- tetragonal P42/nmc phase of HfO₂ with La (12.5% of cation sites) and Si (6.25% of cation sites), charge-balanced by vacancies on 3.12% of the O sublattice, zero pressure, one Hf₂₆La₄Si₂O₆₂ SQS: r2SCAN+rVV10 (remark: the tetragonal cell is distorted, and is tetragonal only on average) ⟨Z*⟩ of La 4.22 e, ⟨Z*⟩ of Hf 5.16 e, ⟨Z*⟩ of Si 3.60 e, ⟨Z*⟩ of O -2.55 e
- gaseous NiOF, name: fluorooxonickel: binary-encounter-Bethe (BEB) theory on G0W0 levels//ωB97X-D3(BJ) (remark: not checked against measurements) ionization rate constant Kiz for Maxwellian electrons at Te = 2 eV 4.5e-17 m³/s, ionization rate constant Kiz for Maxwellian electrons at Te = 3 eV 5.5e-16 m³/s, ionization rate constant Kiz for Maxwellian electrons at Te = 5 eV 4.7e-15 m³/s, ionization rate constant Kiz for Maxwellian electrons at Te = 10 eV 3e-14 m³/s
- alpha-Al2O3 in R-3c, Cr on Al's site, charge -2, spin 5/2, about C3 symmetry: DD-PBE0 on HSE06 geometries combined contribution of all aluminum atoms to the net spin magnetisation 0.08 electrons, combined contribution of all chromium atoms to the net spin magnetisation 4.39 electrons, combined contribution of all oxygen atoms to the net spin magnetisation 0.53 electrons
- BaTiO₃(001) thin-film capacitor (polar tetragonal P4mm phase) with VN(001) electrodes at zero bias (short circuit), 16 cation planes thick, ending in TiO2 below and BaO above, rock-salt VN strained to fit the film, abrupt single-domain model, at the top electrode: RPBE on r2SCAN+rVV10 geometries (remark: the same calculation in r2SCAN+rVV10 missed its lab check; carriers spilled into the film in r2SCAN+rVV10, so barriers and fields reflect a pinned band edge, not the interface; includes any change in the interface's bonding) n-type SBH difference between polarization states (away from minus toward the electrode) -0.34 eV
- bare bixbyite In2O3(111), etch step (*Cl)2(*O)2(*OH)InCl → the surface without it + InCl3(g) (InCl3 leaving; once the site has reacted with 3 HCl), 1.78 nm² cell: r2SCAN+rVV10 (remark: other bonds change too) ZPE correction to the reaction energy, separated products -0.02 eV
- alpha-quartz SiO₂ in P3₂21, No. 154, arsenic–carbon complex (AsSi–CO), total spin moment of 1 μB in the +2 charge state and 0 μB in the +1 charge state: HISS (remark: it has rearranged away from the named sites; the same atoms are lower as another defect; such values missed their lab check) E_rel (q = +2, from the q = +1 geometry) 1.30 eV, Huang–Rhys S of the final charge state +2 after a vertical transition at the geometry of charge state +1 35, effective harmonic phonon energy of the q = +2 potential energy curve in the +2/+1 configuration coordinate diagram 29 meV, E_rel (q = +1, from the q = +2 geometry) 1.64 eV, Huang–Rhys S of the final charge state +1 after a vertical transition at the geometry of charge state +2 37, effective harmonic phonon energy of the q = +1 potential energy curve in the +2/+1 configuration coordinate diagram 38 meV
- β-Si3N4(0001) with 6.0 NH2 and 6.0 NH per nm², band of the N-H stretch of weakly hydrogen-bonded NH bonded to two Si (3 modes per cell) at the reacting site before the step N-H* + HfCl4 → N-HfCl3* + HCl, 1.5 nm² cell: r2SCAN+rVV10 average length of the stretching bonds 1.021 Å, Cartesian force constant of the bonded pair projected onto the bond axis 38.1 eV/Å², H···N hydrogen-bond length 2.24 Å
- reaction TiCpCl3* + H* → TiCpCl2* + HCl* on Si/Ti-terminated Ti5Si3(0001): RPBE//rev-vdW-DF2 (remark: the program warned about an electronic state; the path's real top is probably higher; only an estimate, as no saddle converged) activation barrier with respect to the separately adsorbed reactants 1.90 eV
- 3C-SiC in F4̄3m, No. 216, aluminum–boron complex (AlSi–BSi), lowest-energy configuration for each charge state: DFT (r2SCAN) (remark: the pair may not be bound; not checked against measurements) trap level Et − Ev (-/2-) 0.76 eV, pressure derivative of the (-1/-2) level position above the valence-band maximum 3 meV/GPa, pressure coefficient of the energy separation from the (-1/-2) level up to the CBM -6 meV/GPa
- formation of 2 O* from surface-bound O₂ on the (211) facet of Ir with CH₂CHCH₂ already adsorbed at an areal density of 1.8 nm⁻², in-plane cell area 1.09 nm²: r2SCAN+rVV10//rev-vdW-DF2 (remark: the same calculation in rev-vdW-DF2 missed its lab check on clean surfaces' barriers; no saddle was found on the path) barrier along the proposed path, relative to the adsorbed reactant 0.00 eV, E_max(proposed path) − E(separately adsorbed products) 2.58 eV
- GaP in F4̄3m, No. 216, interstitial H at the P-core 90° Lomer dislocation, Burgers vector 1/2⟨110⟩, line along ⟨110⟩, glide plane (001), core structure: 5/7 ring, one defect per 15.4 Å of line: DFT (r2SCAN) (remark: this method missed its lab check in Si; may be much too strong, as the cell's other dislocations add to the shear; the crystal between the cell's cores is strongly sheared) defect–dislocation binding energy for q = 0, positive for attraction 1.02 eV
- amorphous oxide with a metal composition of In:Ga:Zn = 1:4:1, O atom (bonded to 1 Ga and 2 Zn; to 2 Ga and 2 Zn without the defect; 3.06 Å from the defect) at an O vacancy (charge +2; the missing O was bonded to 1 In, 2 Ga and 1 Zn; nearest metals In at 2.4 Å, Ga at 2.5 Å, Zn at 2.7 Å, Ga at 2.8 Å and Zn at 3.2 Å): DFT (r2SCAN) (remark: not checked against measurements; a learned potential made the glass; includes a lasting rearrangement of the glass; without the cell's charged background, about 0.2 eV higher per unit of positive charge; with the core hole its sign may differ) initial-state O 1s core-level binding energy shift relative to the O average in the defect-free film -0.87 eV, change in the atom's initial-state O 1s binding energy on introducing the defect -0.47 eV
- Si-I, indium–nickel complex (In_Si–Niᵢ), total spin moment of 0 μB in the +1 charge state and 1 μB in the 0 charge state: DFT (r2SCAN) mass-weighted displacement ΔQ between charge states +1 and 0 0.85 amu^½ Å, maximum atomic displacement between charge states +1 and 0 0.05 Å
- the aqueous cleavage of the Ge-Si bond of GeH2(SiH3)-SiH3 (a cluster model of SiGe) by F⁻, no further explicit waters, etchant at 1 mol/L, direct path with no adduct: DLPNO-CCSD(T)/CBS//B3LYP-D4 plus ωB97M-V/SMD solvation (remark: this method missed its lab check; no saddle was found, so a constrained structure stands in for it; with so few waters the separated reactants lie too high, so the etchant seems too reactive) ΔG(separated reactants → TS, 25 °C) for concerted Ge–F formation and Ge–Si cleavage 102.6 kJ/mol
- gas-phase proton-transfer reaction RhF₆ + CH₃OH → Rh(CH₃O)F₅ + HF: ωB97X-D3(BJ) (remark: spin-contaminated) entropy of activation at 298 K with respect to the free reactants (doublet channel, 1 bar standard state) -109.9 J/(mol K), ZPE correction to the doublet barrier height measured from the isolated reactants -11.0 kJ/mol
- additional iridium atom in the amorphous Y₂Si₂O₇ matrix, total charge +1, EF halfway between the band edges, sample mean over cells with the metal at each cell's lowest-energy site: DD-PBE0 on r2SCAN geometries (remark: not checked against measurements; a learned potential made the glass; the glass settled further in some cells) formation energy with μ_Ir set to the energy of an isolated Ir atom -3.42 eV
- amorphous In-Ga-Zn oxide (In:Ga:Zn = 2:3:1), Zn atom (bonded to 3 O and 1 H; to 4 O without the defect; 1.66 Å from the defect) at an O vacancy holding one H (charge -1; as H on metal; the missing O was bonded to 1 In, 1 Ga and 2 Zn; nearest metals Zn at 1.8 Å, Zn at 1.9 Å, Ga at 2.1 Å, In at 2.4 Å and In at 3.4 Å): LAK on r2SCAN geometries (remark: such values missed their lab check; a learned potential made the glass; metals trap two of the electrons, and in HSE06 such forms are almost never as stable as charge +1) C_Q(⁶⁷Zn) 19.3 MHz
- ordered Mg₀.₅Zn₀.₅O in Pmc2₁, No. 26, silver incorporated on the magnesium sublattice (AgMg), ordered phase of the alloy: r2SCAN with HSE06 band edges (remark: less sure for a partly filled d or f shell; the host's gap may be too narrow; this method missed its lab check) trap level Et − Ev (+/0) 1.08 eV, trap depth Ec − Et (+/0) 2.78 eV, trap level Et − Ev (0/-) 1.99 eV, trap depth Ec − Et (0/-) 1.88 eV
- a-InGaZnO₄ (6.9 OH/nm²), band of the Mo-O stretch of O bonded to Ga and Mo (the higher in wavenumber of 2 such; one mode per cell) at the reacting site after the step O-MoO2Cl* + H2O → O-MoO2(OH)* + HCl (earlier: MoO2Cl2 binds at O-H and loses Cl as HCl), in-plane cell area of 1.2 nm²: DFT (PBEsol) (remark: one small patch, and a learned potential made the glass; the product may have lower forms) average length of the stretching bonds 1.740 Å
- diffusion of the pair of substitutional Ti and a vacancy on Al sites along the coincidence interface of Al3Sc(111) with O-terminated α-quartz SiO2(0001), periodic interface cell with 3:4 surface cells, 30° between the lattices, SiO₂ strain 1.7% × 1.7%: RPBE (remark: the same calculation in r2SCAN missed its lab check; an idealized interface; not relaxed in its magnetic state; a lower structure may exist) segregation energy referenced to the identical defect in bulk Al₃Sc (negative values favor segregation) -2.25 eV
- gas-phase reaction TiCl₄(PH₃)⁻ (weakly bound complex) → TiCl₃(PH₃)⁻ + Cl: ωB97M-V//ωB97X-D3(BJ) (remark: not checked against measurements; unsure, as CCSD(T) disagrees) dissociation energy (T = 0 K) 4.15 eV
- the reaction AlCl3* → AlCl2* + Cl* on Al/Cu-terminated η2-CuAl(001) (axes b < c < a): harmonic transition-state theory on optB88-vdW//rev-vdW-DF2 (remark: the same calculation in rev-vdW-DF2 missed its lab check on barriers) log₁₀ of the forward rate constant kf (s⁻¹) at 200 °C 7.1, log₁₀ of the forward rate constant kf (s⁻¹) at 300 °C 8.1, log₁₀ of the forward rate constant kf (s⁻¹) at 400 °C 8.8, log10 of the reverse reaction rate per site in s⁻¹ at unit coverages and 300 °C 9.0, base-10 logarithm of the reactive sticking coefficient at 300 °C 0.0
- shorted capacitor of polar (Pca21) Hf0.5Zr0.5O2 (001) on Ti-ended TiN(111) and under Mo(110), 8 cation planes thick, ordered alloy, rock-salt TiN and bcc Mo strained to fit the film, abrupt single-domain model, polarization counted from cubic fluorite, polarized away from the top interface: PBEsol on r2SCAN+rVV10 geometries (remark: not checked against measurements; the film became distorted at an interface) internal electric field along the film normal (positive along the polarization) -5.5 MV/cm
- amorphous oxide of In and Zn in the atomic ratio 5:1, O atom (bonded to 1 In and 3 Zn; 3.26 Å from the defect) at an O vacancy with one H 2.3 Å away (charge -1; as H on metal; the missing O was bonded to 1 In and 2 Zn; the metals nearest to the vacant site are Zn at 1.5 Å, Zn at 1.6 Å, In at 1.8 Å, In at 3.0 Å and In at 3.7 Å): DFT (r2SCAN) (remark: not checked against measurements; a learned potential made the glass; it may ionize in a larger cell; metals trap two of the electrons, and in HSE06 such forms are almost never as stable as charge +1; without the cell's charged background, about 0.2 eV higher per unit of positive charge; with the core hole its sign may differ) initial-state O 1s core-level binding energy shift relative to the O average in the defect-free film 0.07 eV, change in the atom's initial-state O 1s binding energy on introducing the defect 0.05 eV